| Formula | Symmetry | System | Theory | Remark | Result |
|---|---|---|---|---|---|
| amorphous In-Ga-Zn oxide (In:Ga:Zn = 2:1:1) | - | Ga atom (bonded to 4 O; 3.53 Å from the defect) at an O vacancy with one H 2.1 Å away (charge -1; as H on metal; the missing O was bonded to 2 Ga and 1 Zn; the metals nearest to the vacant site are Ga at 1.6 Å, Zn at 1.9 Å, Ga at 1.9 Å, Ga at 2.7 Å and Zn at 3.4 Å) | r2SCAN | not checked against measurements; a learned potential made the glass; it may ionize in a larger cell; metals trap two of the electrons, and in HSE06 such forms are almost never as stable as charge +1; without the cell's charged background, about 0.2 eV higher per unit of positive charge; with the core hole its sign may differ | initial-state contribution to the Ga 1s binding energy shift from the average over Ga atoms in the defect-free film -0.29 eV; initial-state Ga 1s core-level binding energy shift relative to the same atom in the defect-free structure -0.15 eV |
| reaction Ir(hfac)(CO)2* → Ir(hfac)(CO)* + CO* on Ir(111) precovered with 6.2 CH3 per nm² | - | 1.61 nm² cell, hfac: hexafluoroacetylacetonate | r2SCAN+rVV10//rev-vdW-DF2 | the same calculation in rev-vdW-DF2 missed its lab check on clean surfaces' barriers | transition-state energy relative to the adsorbed reactant 0.29 eV; apparent activation barrier, referenced to the gas-phase reactant -2.15 eV; change in transition-state energy from the clean surface, with both energies relative to the gas 1.18 eV |
| silylation channel of the gas-phase SnCl₄ + Si₂Cl₆ reaction leading to Sn(SiCl₃)Cl₃ + SiCl₄ | - | - | ωB97X-D3(BJ) | - | d(Sn–Si) of the new bond in the first product 2.52 Å; Mayer bond order between the newly bonded Sn and Si atoms in the first product 0.84; q_Sn (Hirshfeld, product 1) 0.42 e; length of the newly formed Si–Cl bond in the second product 2.02 Å; Mayer bond order (MBO) of the newly formed Si–Cl bond in the second product 1.25; Hirshfeld charge on Si in the second product 0.34 e |
| hydrogen-terminated silicon (110) with one Si-H bond per top-layer atom | - | etch step I2(g) → I (on a further Si) + I (on a further Si), with the surface's Si-Si parted, and Si-H formed (the first reaction of I2 near the Si-Si back bond of (*Si)(*SiH)2SiI), supercell cross-section 1.25 nm² | transition-state theory on rev-vdW-DF2//r2SCAN+rVV10 | r2SCAN+rVV10 missed its lab check on barriers; a lower path may exist; another bond may react more easily | log₁₀[r(1 Torr, 25 °C)/s⁻¹] for reaction from the gas phase (r per free site) -13.1; log₁₀[r(1 Torr, 250 °C)/s⁻¹] for reaction from the gas phase (r per free site) -6.9; log₁₀[r(1 Torr, 600 °C)/s⁻¹] for reaction from the gas phase (r per free site) -3.4; common logarithm of the rate coefficient in s⁻¹ for crossing the barrier from the adsorbed state at 25 °C -10.1; common logarithm of the rate coefficient in s⁻¹ for crossing the barrier from the adsorbed state at 250 °C -0.6; common logarithm of the rate coefficient in s⁻¹ for crossing the barrier from the adsorbed state at 600 °C 4.5 |
| hydroxyl-terminated monoclinic HfO₂(1̄11) with 2.3 terminal and 2.3 bridged OH per nm² | - | band of the antisymmetric deformation of CH3 bonded to C (4 modes per cell) at the reacting site after the step O-H* + AlEt3 → O-AlEt2* + C2H6, supercell cross-section 1.3 nm² | PBEsol | not checked against measurements; the product may have lower forms | IR intensity per cell with the field normal to the surface 6.2 km/mol |
| rutile SnO₂ | P4₂/mnm | nitrogen–zinc complex (N_{O}–Zn_{Sn}), charge 0, spin 1/2, about C1 symmetry, nucleus: O with 3 Sn at 2.05 to 2.08 Å, 2.8 Å from the atom with the most spin | r2SCAN on HSE06 geometries | - | ¹⁷O CQ 6.13 MHz; net spin within the atom's Voronoi cell 0.030 electrons |
| Al(acac)* → Al* + acac* on the Al/Ru-terminated RuAl(110) surface | - | acac: acetylacetonate | harmonic transition-state theory on rev-vdW-DF2 | this method missed its lab check on barriers; a much lower path may exist; DFT didn't follow the whole path | log10(kf/s⁻¹) at 200 °C -0.6; log10(kf/s⁻¹) at 300 °C 1.4; log10(kf/s⁻¹) at 400 °C 2.9; 300 °C reverse rate constant per site at unit coverages, log10(k/s⁻¹) 6.9 |
| bare Rh(111) | - | C atom (in C8H13Pt; bonded to 3 H and Pt; C-Pt 2.05 Å) of the adsorbed product of the step Pt(MeCp)Me3 → Pt(MeCp)Me2* + Me*, coverage 1.01 per nm² | r2SCAN on r2SCAN+rVV10 geometries | the product may have lower forms; a charge-transfer final state, so the main line may lie higher | Bader charge on C in the core-hole state, including the charge of the hole -1.02 e; adsorbate Bader electron gain in the core-hole state (overstates charge transfer) 0.85 |